clean molybdenum (110) surface, reaction FC6H4NH2 → C6H5FN* + H* (by C-H scission), 1.12 nm² supercell / r2SCAN+rVV10 / Bader charge of the reacting Mo atom at the transition state 0.30 e / Bader charge of the reacting C atom at the transition state -0.41 e / Bader charge of the reacting H atom at the transition state -0.14 e